{"formula": "Na₂ThP₂", "sg": "P3̄m1, trigonal", "xc": "DFT (PBEsol)", "electron effective mass [m_e]": 0.56}
{"formula": "Ba2SiO2S2", "sg": "P21/m", "xc": "DFT (PBEsol)", "electron effective mass [m_e]": 0.68}
{"formula": "ordered Mg₀.₂Cd₀.₈Te", "sg": "R3m, rhombohedral", "xc": "DFT (r2SCAN)", "electron effective mass [m_e]": 0.11}
{"formula": "K₃Ag₃Sb₂", "sg": "R3̄m, rhombohedral", "xc": "rev-vdW-DF2", "remark": "doubtful", "electron effective mass [m_e]": 0.35}